DFT results

According to HSE06 without dispersion (on r²SCAN+rVV10's structures), α-tin(II) sulfide (#62) (scheme: MBD-FI, parts: layers) has an exfoliation energy per unit area from dispersion-uncorrected HSE06 of 10.6 meV/Å^2.